First-principles data

hydroxylated monoclinic HfO2 (-111) facet with 2.3 terminal OH and 2.3 μ-OH groups per nm², surface O atom (bonded to 3 Hf, and to Al of the adsorbate; 1.4 Å below the adsorbate-free surface's top heavy atom) beside intact adsorbed AlHMe2, areal coverage of 0.76 per square nanometer; HSE06 ΔSCF on r²SCAN+rVV10 geometries (remark: its lab check passed, but had no case like this; a bond of the surface opens); E_B(O 1s) (adsorbate-free surface E_vac = 0, calibrated to one experimental line): 535.15 eV; O 1s binding energy shift relative to the substrate peak: -0.05 eV
adsorbate-free cubic-phase TaN(100) with structural distortion, O atom (bonded to C and Si, and to Ta of the surface; O-C 1.43 Å, O-Si 1.84 Å, O-surface Ta 2.21 Å; one of 2 alike) of intact adsorbed Si(OEt)4, areal coverage of 0.65 per square nanometer; RPBE ΔSCF on r²SCAN+rVV10 geometries (remark: its lab check passed, but had no case like this; the thin slab distorts; the surface is metastable, as it has a lower form; the slab is probably too thin, so it may be 0.4 eV off; the hole is probably overscreened in this small cell); O 1s core-level binding energy relative to E_F (calibrated against one experimental peak): 532.91 eV
hydroxylated anatase TiO2(001), with 4.7 terminal OH per nm², surface O atom (bonded to Ti, and to Ti of the adsorbate; 0.3 Å above the adsorbate-free surface's top heavy atom) beside the adsorbed product of the step O-H* + Ti(OEt)4 → O-Ti(OEt)3* + EtOH, coverage 0.78 per nm²; HSE06 ΔSCF on r²SCAN+rVV10 geometries (remark: its lab check passed, but had no case like this; the real surface's full reconstruction is left out; the product may have lower forms); E_B(O 1s) (adsorbate-free surface E_vac = 0, calibrated to one experimental line): 535.43 eV; O 1s binding energy shift relative to the substrate peak: -0.33 eV
hydroxylated m-ZrO2(-111) at a bridging OH coverage of 4.5 nm⁻², surface O atom (bonded to H and Zr; accepting an H bond from O; 0.4 Å above the adsorbate-free surface's top heavy atom) beside reacted dicobalt hexacarbonyl tert-butylacetylene (rearranged), areal coverage of 0.75 per square nanometer; HSE06 ΔSCF on r²SCAN+rVV10 geometries (remark: its lab check passed, but had no case like this; other products may be lower); E_B(O 1s) (adsorbate-free surface E_vac = 0, calibrated to one experimental line): 535.17 eV; O 1s binding energy shift relative to the substrate peak: 0.53 eV
adsorbate-free Cu(110), O atom (in ClMoO2; bonded to Mo, and to 2 Cu of the surface) of the adsorbed product of the step MoO2Cl2 → MoO2Cl* + Cl*, areal coverage of 0.93 per square nanometer; RPBE ΔSCF on r²SCAN+rVV10 geometries (remark: its lab check passed, but had no case like this; not fully relaxed in its magnetic state; the product may have lower forms); O 1s core-level binding energy relative to E_F (calibrated against one experimental peak): 530.33 eV
bare (10-10) facet of hexagonal wurtzite ZnO, surface O atom (bonded to 2 Zn, and to Si of the adsorbate; 0.2 Å above the adsorbate-free surface's top heavy atom) beside reacted SiH2I2 (split into H2ISi (on O and Zn) and I (on Zn)), areal coverage of 0.75 per square nanometer; HSE06 ΔSCF on r²SCAN+rVV10 geometries (remark: its lab check passed, but had no case like this; other products may be lower); E_B(O 1s) (adsorbate-free surface E_vac = 0, calibrated to one experimental line): 536.50 eV; O 1s binding energy shift relative to the substrate peak: 1.13 eV
α-cristobalite SiO2(101) surface with 4.9 single silanol groups per nm², surface O atom (bonded to H and Si, and to Co of the adsorbate; donating an H bond to O; 0.3 Å below the adsorbate-free surface's top heavy atom) beside the adsorbed product of the step Co(CO)3(NO) → Co(CO)2(NO)* + CO, areal coverage of 0.61 per square nanometer; HSE06 ΔSCF on r²SCAN+rVV10 geometries (remark: its lab check passed, but had no case like this; the product may have lower forms); E_B(O 1s) (adsorbate-free surface E_vac = 0, calibrated to one experimental line): 539.06 eV; O 1s binding energy shift relative to the substrate peak: 1.11 eV
bare GaAs (110) substrate, O atom (bonded to 2 O) of intact adsorbed O3, areal coverage of 0.74 per square nanometer; HSE06 ΔSCF on r²SCAN+rVV10 geometries (remark: its lab check passed, but had no case like this; at best metastable, as a reacted form is lower; a bond of the surface opens; less sure, as electrons probably drifted into a level that the hole pulls down); E_B(O 1s) (adsorbate-free surface E_vac = 0, calibrated to one experimental line): 538.57 eV
α-Al2O3 (0001) (hydroxylated, bridging OH: 15.3 nm⁻²), surface O atom (bonded to 2 Al, and to Al of the adsorbate; accepting an H bond from O; level with the adsorbate-free surface's top heavy atom) beside the adsorbed product of the step O-AlMe(OiPr)* + O3 → O-AlMe(OCMe2-OOOH)* (earlier: AlMe2(OiPr) monomer binds at O-H and loses Me as CH4), areal coverage of 0.73 per square nanometer; HSE06 ΔSCF on r²SCAN+rVV10 geometries (remark: its lab check passed, but had no case like this; the product may have lower forms); E_B(O 1s) (adsorbate-free surface E_vac = 0, calibrated to one experimental line): 533.86 eV; O 1s binding energy shift relative to the substrate peak: -0.30 eV
MIM structure with a monoclinic HfO2(010) dielectric, TiN(001) electrodes and 3.7 × 10¹⁴ cm⁻² of excess O, O atom (bonded to 1 Si at 1.69 Å and 3 Hf at 2.28 to 2.50 Å; bonded to the added Si; 4.2 Å into the monoclinic HfO2(010) from the electrode's outer plane) at Si on Hf's site (3.6 Å into the monoclinic HfO2(010) from the electrode's outer plane) in a stack; PBEsol ΔSCF on r²SCAN geometries (remark: atoms' shifts narrowly missed their lab check; one small model of the interface; includes a wider rearrangement of the stack; the oxide's binding energies are probably too high); Fermi-level-referenced O 1s binding energy (calibrated with one measured line): 531.75 eV
adsorbate-free Mo(110), O atom (bonded to C and Hf) of intact adsorbed Hf(OEt)4, areal coverage of 0.65 per square nanometer; r²SCAN ΔSCF on r²SCAN+rVV10 geometries (remark: its lab check passed, but had no case like this); O 1s core-level binding energy relative to E_F (calibrated against one experimental peak): 531.38 eV
hydroxylated bixbyite Y2O3(111) surface with 3.1 bridging OH groups per nm², surface O atom (bonded to 3 Y, and to Al of the adsorbate; 0.3 Å below the adsorbate-free surface's top heavy atom) beside the adsorbed product of the step O-H* + AlMe3 → O-AlMe2* + CH4, areal coverage of 0.52 per square nanometer; r²SCAN ΔSCF on r²SCAN+rVV10 geometries (remark: its lab check passed, but had no case like this; the product may have lower forms); E_B(O 1s) (adsorbate-free surface E_vac = 0, calibrated to one experimental line): 533.66 eV; O 1s binding energy shift relative to the substrate peak: 0.77 eV; initial-state O 1s chemical shift referenced to the substrate signal: 0.20 eV; final-state contribution to the O 1s core-level shift relative to the substrate peak: 0.57 eV
amorphous Al2O3 between TaN(001) electrodes with 4.8 more O per nm², O atom (bonded to 3 Al at 1.79 to 1.97 Å; 2.6 Å from the defect's centre; 3.8 Å into the amorphous Al2O3 from the electrode's outer plane) at F on O's site (2.1 Å into the amorphous Al2O3 from the electrode's outer plane) in a stack; r²SCAN ΔSCF (remark: atoms' shifts narrowly missed their lab check; one small model of the interface; the stack has a lower, rebuilt form; the oxide's binding energies are probably too high); Fermi-level-referenced O 1s binding energy (calibrated with one measured line): 531.98 eV
OH- and H-passivated Si(100)-2×1 (one of each per dimer, OH lining one side of the row and H the other), O atom (in a molecule with no bond to the surface; bonded to C; accepting 2 H bonds from O) of intact adsorbed acetone, areal coverage of 0.85 per square nanometer; HSE06 ΔSCF on r²SCAN+rVV10 geometries (remark: the surface is metastable, as it has a lower form; at best metastable, as a reacted form is lower; less sure, as electrons probably drifted into a level that the hole pulls down; a charge-transfer final state, so the main line may lie higher); E_B(O 1s) (adsorbate-free surface E_vac = 0, calibrated to one experimental line): 537.33 eV
am-InGaZnO4 with a surface OH concentration of 6.9 per nm², surface O atom (bonded to Ga, Zn and In, and to Zr of the adsorbate; 1.9 Å below the adsorbate-free surface's top heavy atom) beside the adsorbed product of the step O-H* + O-ZrCl3* → (O)2ZrCl2* + HCl (earlier: ZrCl4 binds at O-H and loses Cl as HCl), areal coverage of 0.86 per square nanometer; HSE06 ΔSCF on r²SCAN+rVV10 geometries (remark: its lab check passed, but had no case like this; one small patch, and a learned potential made the glass; the surface is metastable, as it has a lower form; the product may have lower forms); E_B(O 1s) (adsorbate-free surface E_vac = 0, calibrated to one experimental line): 534.99 eV; O 1s binding energy shift relative to the substrate peak: 0.45 eV
bare zinc-blende ZnS(110), O atom (bonded to H and C; donating an H bond to S) of intact adsorbed acetic acid, areal coverage of 0.82 per square nanometer; HSE06 ΔSCF on r²SCAN+rVV10 geometries (remark: its lab check passed, but had no case like this); E_B(O 1s) (adsorbate-free surface E_vac = 0, calibrated to one experimental line): 539.44 eV
bare (0001)-oriented slab of hexagonal La2O3, surface O atom (bonded to 2 La, and to Mo of the adsorbate; 1.0 Å above the adsorbate-free surface's top heavy atom) beside intact adsorbed MoF6, areal coverage of 0.83 per square nanometer; PBEsol ΔSCF on r²SCAN+rVV10 geometries (remark: its lab check passed, but had no case like this; partly dissociated, with a bond stretched by over 18%; at best metastable, as a reacted form is lower; a bond of the surface opens; a little less sure, as it converged slowly); E_B(O 1s) (adsorbate-free surface E_vac = 0, calibrated to one experimental line): 536.11 eV
Pt(111) with a quarter monolayer of O adsorbed at fcc hollows in a (2×2) pattern, surface O atom (bonded to 3 Pt, and to Si of the adsorbate; 0.2 Å above the adsorbate-free surface's top heavy atom) beside reacted SiMe3Cl (split into C3H9Si (on O) and Cl (on Pt)), areal coverage of 0.94 per square nanometer; PBEsol ΔSCF on r²SCAN+rVV10 geometries (remark: its lab check passed, but had no case like this; other products may be lower); O 1s core-level binding energy relative to E_F (calibrated against one experimental peak): 530.61 eV
Pt(111)/amorphous ZrO2/Pt(111) stack, O atom (bonded to 3 Zr at 2.10 to 2.17 Å; 3.0 Å into the amorphous ZrO2 from the electrode's outer plane) in a stack; LAK ΔSCF on r²SCAN geometries (remark: atoms' shifts narrowly missed their lab check; one small model of the interface; the oxide's binding energies are probably too high); Fermi-level-referenced O 1s binding energy (calibrated with one measured line): 529.36 eV
bare Rh(111), O atom (bonded to H and Si, and to Rh of the surface) of intact adsorbed SiMe3(OH), coverage 1.01 per nm²; RPBE ΔSCF on r²SCAN+rVV10 geometries (remark: its lab check passed, but had no case like this); O 1s core-level binding energy relative to E_F (calibrated against one experimental peak): 532.23 eV
bare (0001) β-Si3N4, O atom (in OH; bonded to H, and to Si of the surface; donating an H bond to N) of reacted HCOOH (split into OH (on Si) and CHO (on N and Si)), areal coverage of 0.67 per square nanometer; r²SCAN ΔSCF on r²SCAN+rVV10 geometries (remark: its lab check passed, but had no case like this; the surface is metastable, as it has a lower form; other products may be lower); E_B(O 1s) (adsorbate-free surface E_vac = 0, calibrated to one experimental line): 537.48 eV
am-Ta2O5 with a surface OH concentration of 4.7 per nm², surface O atom (bonded to H and Ta, and to Ta of the adsorbate; level with the adsorbate-free surface's top heavy atom) beside the adsorbed product of the step O-Ta(NMe2)4* + H2O → O-Ta(NMe2)3(OH)* + HNMe2 (earlier: Ta(NMe2)5 binds at O-H and loses NMe2 as HNMe2), areal coverage of 0.79 per square nanometer; r²SCAN ΔSCF on r²SCAN+rVV10 geometries (remark: its lab check passed, but had no case like this; one small patch, and a learned potential made the glass; the surface is metastable, as it has a lower form; the product may have lower forms); E_B(O 1s) (adsorbate-free surface E_vac = 0, calibrated to one experimental line): 536.87 eV; O 1s binding energy shift relative to the substrate peak: 1.64 eV; initial-state O 1s chemical shift referenced to the substrate signal: 0.54 eV; final-state contribution to the O 1s core-level shift relative to the substrate peak: 1.10 eV
bare InP(110), O atom (bonded to H and C) of intact adsorbed HCOOH, coverage 0.68 per nm²; PBEsol ΔSCF on r²SCAN+rVV10 geometries (remark: its lab check passed, but had no case like this; less sure, as electrons probably drifted into a level that the hole pulls down); E_B(O 1s) (adsorbate-free surface E_vac = 0, calibrated to one experimental line): 538.76 eV
adsorbate-free Ru(0001), O atom (bonded to C and Hf, and to Ru of the surface) of intact adsorbed Hf(MeCp)2Me(OMe), areal coverage of 0.63 per square nanometer; PBEsol ΔSCF on r²SCAN+rVV10 geometries (remark: its lab check passed, but had no case like this; partly dissociated, with a bond stretched by over 18%; at best metastable, as a reacted form is lower); O 1s core-level binding energy relative to E_F (calibrated against one experimental peak): 531.86 eV